At the GGA-PBEsol level, monoclinic Si5C4Ge [Cm] (-0.5% uniaxial strain along [100]) shows an a of 10.73 angstrom, a unit cell dimension b of 3.161 angstrom, a unit-cell parameter c of 8.022 angstrom, a ρ of 3.638 g/cm³, an average nearest-neighbor distance ⟨dNN⟩ of 1.939 angstrom and a minimum first-shell distance around Si of 1.884 angstrom.
At the GGA-PBE level, perovskite MgCNi3 (+1.6% uniaxial strain along [001]) shows a ρ of 6.277 g/cm³, an average nearest-neighbor distance ⟨dNN⟩ of 2.068 angstrom, a minimum first-shell distance around Ni of 1.903 angstrom, a maximum first-shell bond length around nickel of 1.940 angstrom and an average transverse strain of -0.384 %.